Simulation summary

Crystal & Symmetry & System & Method & Remark & Result \\
\hline
Ba2SrTeO6 & R-3 & V on Te's site & r²SCAN with HSE06 band edges & further charges may be stable & number of unpaired electrons (q = +1) 0.00; number of unpaired electrons (q = -1) 0.00; number of unpaired electrons (q = -2) 1 \\
Nb2Pd3Se8 & Pbam & Ce on Pd's site, site 4g at 0.14 0.28 0 & r²SCAN with HSE06 band edges & further charges may be stable & number of unpaired electrons (q = +2) 0.00; number of unpaired electrons (q = +1) 1; number of unpaired electrons (q = 0) 2 \\
kyawthuite (BiSbO4) & C2/c, monoclinic & Sb self-interstitial (Sb_i) & r²SCAN with HSE06 band edges & further charges may be stable & number of unpaired electrons (q = +5) 0.00; number of unpaired electrons (q = +3) 0.00; number of unpaired electrons (q = +2) 1; number of unpaired electrons (q = +1) 0.00 \\
TiMg3SrN4 & I4_1/a, tetragonal & antisite Ti on the Mg sublattice (TiMg), Wyckoff position 16f (0.02, 0.41, 0.06) & r²SCAN with HSE06 band edges & further charges may be stable & number of unpaired electrons (q = +2) 0.00; number of unpaired electrons (q = +1) 1 \\
cation-ordered rock-salt NbLi3O4 & - & N on the O site (NO), 8c lattice site at (0.11, 0.11, 0.11) in reduced coordinates & r²SCAN with HSE06 band edges & further charges may be stable & number of unpaired electrons (q = +3) 0.00; number of unpaired electrons (q = +2) 1; number of unpaired electrons (q = 0) 1; number of unpaired electrons (q = -1) 0.00 \\
ZnCdMg2S4 & I-42m, tetragonal & Li on the Mg site (LiMg) & r²SCAN with HSE06 band edges & - & number of unpaired electrons (q = +1) 0.00; number of unpaired electrons (q = 0) 1; number of unpaired electrons (q = -1) 0.00 \\
polar orthorhombic ZrO2 & - & Ca on the Zr site (CaZr) & r²SCAN with HSE06 band edges & further charges may be stable & number of unpaired electrons (q = 0) 0.00; number of unpaired electrons (q = -1) 1; number of unpaired electrons (q = -2) 0.00 \\
ZnCdMg2O4 & I-42m, tetragonal & vacant O site (VO) & r²SCAN with HSE06 band edges & further charges may be stable & number of unpaired electrons (q = +2) 0.00; number of unpaired electrons (q = +1) 1; number of unpaired electrons (q = 0) 0.00 \\
SnZn2O4 & Cmmm, orthorhombic & Li on the Zn site (LiZn) & r²SCAN with HSE06 band edges & further charges may be stable & number of unpaired electrons (q = 0) 1; number of unpaired electrons (q = -1) 0.00 \\
Cu2CdGeTe4 & I-42m & Ge vacancy & r²SCAN+rVV10 with HSE06 band edges & further charges may be stable & number of unpaired electrons (q = +2) 0.00; number of unpaired electrons (q = -2) 2; number of unpaired electrons (q = -3) 1 \\
Hf3GeO8 & P-43m, cubic & Al on the Hf site (AlHf) & r²SCAN with HSE06 band edges & - & number of unpaired electrons (q = +1) 0.00; number of unpaired electrons (q = 0) 1; number of unpaired electrons (q = -1) 0.00 \\
Mg2SnSiP4 & I-4 & Si vacancy & r²SCAN with HSE06 band edges & - & number of unpaired electrons (q = +2) 0.00; number of unpaired electrons (q = +1) 1; number of unpaired electrons (q = 0) 0.00; number of unpaired electrons (q = -2) 0.00 \\